Computed values

Within r2SCAN, TiWMoCr [F-43m] is found to have a magnetic moment per atom of 0.00 μB per atom. Within r2SCAN shifted to the HSE06 gap, Li2AgBiF6 [R3] is found to have a n(0) of 1.68, a high-frequency dielectric constant of 2.82, an optical constant n at 589 nm of 1.70, a long-wavelength Δn of 0.019, a birefringence Δn at 589 nm of 0.021 and an Abbe coefficient of 47. BaEuLiO$_3$ [Cmcm] was studied in r2SCAN, where its magnetic polarization J equals 0.77 T. La2Pd4Zn3Sn [P-4m2] was studied in r2SCAN, where its average QTAIM charge of La equals 1.62 e, its average QTAIM charge of Pd equals -0.93 e, its average QTAIM charge of Zn equals 0.12 e and its average QTAIM charge of Sn equals 0.10 e. Within r2SCAN+rVV10, K3SnCl6 [R-3] is found to have an average Bader volume of K of 21.4 Å3, an average Bader volume of Sn of 17.4 Å3 and an average Bader volume of Cl of 35.2 Å3. Within r2SCAN+rVV10, CdCl$_6$NaTl [P$\bar{3}$1c] is found to have a conduction-band density-of-states effective mass of 0.80 m₀, a CB effective density of states at 300 K of 1.8e+19 cm^-3, a spacing of the two lowest CBs of 0.18 eV, a hole mass of 9.9 m₀, a density of states effective mass of holes of 20 m₀ and a hole effective density of states (Nv) at 300 K of 2.3e+21 cm^-3. Within r2SCAN, Be$_3$Co [I4/mmm] is found to have an average QTAIM charge of Co of -4.32 e and an average QTAIM charge of Be of 1.44 e. CsFeF3 [C2/c] was studied in HSE06, where its computed E$_g$ (direct) equals 4.07 eV. Within r2SCAN + SOC, C12H14N2O6S [C2/c] is found to have a valence-band spin splitting of 0.00 meV, a valence-band spin-splitting coefficient α of 0.00 eV Å, a magnitude of the conduction-band spin splitting of 0.00 meV and a coefficient α of the linear-in-k spin splitting in the conduction band of 0.00 eV Å. Within r2SCAN, Zr5Ge2Sb [I4/mcm] is found to have a Re(ε) at 633 nm of 4.4 and an absorptive part ε$_2$ of the complex permittivity for 633 nm light of 16. KNaNbO$_5$Sm [P4/nmm] was studied in r2SCAN, where its bulk modulus divided by modulus of rigidity equals 2.05, its longitudinal elastic wave velocity (v$_l$) equals 5.42 km s⁻¹, its shear sound velocity equals 2.95 km s⁻¹, its average acoustic velocity equals 3.29 km s⁻¹, its Debye characteristic temperature equals 399 K and its theoretical minimum κ$_L$ equals 1.0 W m-1 K-1. Within r2SCAN+rVV10, CdCsPuTe$_3$ [Cmcm] is found to have a magnetic polarization J of 0.26 T. MgCu2Ga [P63/mmc] was studied in r2SCAN, where its g(E$_F$) equals 0.24 per eV per atom. PrZn$_5$ [P6/mmm] was studied in r2SCAN, where its shear modulus G equals 42.6 GPa, its tensile modulus equals 110 GPa, its ν equals 0.29, its volumetric mass density equals 7.43 g/cm^3, its B equals 85.6 GPa and its universal anisotropy index A^U equals 1.0. BLaN$_2$ [P$\bar{1}$] was studied in r2SCAN, where its electron mass 31° off the a-axis equals 1.0 m₀, its conduction-band effective mass 9° off the ac-plane normal equals 1.5 m₀ and its m$_e$* at 31° from c equals 4.8 m₀. Bi$_2$CrNa$_3$Se$_6$ [C2/m] was studied in r2SCAN+rVV10, where its conduction-band density-of-states effective mass equals 1.6 m₀, its CB effective density of states at 300 K equals 4.9e+19 cm^-3, its separation between the lowest conduction band and the next one of the same spin equals 0.23 eV, its absolute energy difference between the majority- and minority-spin conduction band edges equals 0.68 eV, its hole mass equals 1.0 m₀ and its density of states effective mass of holes equals 1.8 m₀. Mn5Fe5Ga2 [C2/m] was studied in r2SCAN, where its Drude plasma energy ħΩ_p equals 3.16 eV, its root mean square (RMS) electron velocity on the Fermi surface equals 3.11 ×10⁵ m/s, its ρλ equals 19.7 ×10⁻¹⁶ Ω m², its minimum unscreened plasma frequency equals 2.81 eV, its largest principal plasma frequency equals 3.53 eV and its ρ$_{0λ}$ along the best axis equals 17.2 ×10⁻¹⁶ Ω m². Within r2SCAN, Mg2Pt2In [C2/c] is found to have an Im ε$_{inter}$ at ħω = 3 eV of 12 and an Im ε$_{inter}$ at ħω = 5 eV of 5.8. Cs$_3$PaPu$_3$Se$_8$ [R$\bar{3}$m] was studied in r2SCAN+rVV10, where its ΔH$_f$ equals -1.80 eV atom⁻¹. NiO$_6$RbS$_2$ [R$\bar{3}$] was studied in HSE06, where its computed band gap in one spin channel equals 4.43 eV. Within r2SCAN+U, RbUPuO6 [C2/m] is found to have an average Bader volume of Rb of 32.6 Å3, an average Bader volume of U of 14.3 Å3, an average Bader volume of Pu of 14.9 Å3 and an average Bader volume of O of 17.6 Å3. Mg4Pd7Ga6 [Im-3m] was studied in r2SCAN, where its principal component of the electric field gradient at the magnesium site equals 2.04 ×10²¹ V/m², its (V$_{xx}$ − V$_{yy}$)/V$_{zz}$ at the Mg site equals 0.00, its size of the Mg NMR quadrupolar coupling C$_Q$ equals 9.81 MHz, its position of the highest-frequency peak in the magnesium NQR spectrum equals 2.94 MHz, its principal component of the electric field gradient at the gallium site equals -2.87 ×10²¹ V/m² and its (V$_{xx}$ − V$_{yy}$)/V$_{zz}$ at the Ga site equals 0.00. FeK$_2$Np$_3$O$_{12}$ [P$\bar{1}$] was studied in r2SCAN+U, where its principal component of the electric field gradient at the potassium site equals -0.57 ×10²¹ V/m², its (V$_{xx}$ − V$_{yy}$)/V$_{zz}$ at the K site equals 0.85, its size of the K NMR quadrupolar coupling C$_Q$ equals 0.826 MHz, its position of the highest-frequency peak in the potassium NQR spectrum equals 0.460 MHz, its principal component of the electric field gradient at the iron site equals 3.30 ×10²¹ V/m² and its (V$_{xx}$ − V$_{yy}$)/V$_{zz}$ at the Fe site equals 0.49. Ni$_5$Si [Amm2] was studied in r2SCAN, where its average QTAIM charge of Ni equals -0.08 e and its average QTAIM charge of Si equals 0.41 e.